Computed values

An isolated sheet of ordered W0.5Mo0.5O3 [Pmn2_1] (3-layer) was studied in r²SCAN+rVV10, where its cleavage energy equals 0.43 J/m^2.
Within PET-OMat-S+D3(BJ) (machine-learned potential), ordered ZnS0.4Te0.6 [R3m] is found to have a cell volume per atom of 24.6 Å3/atom.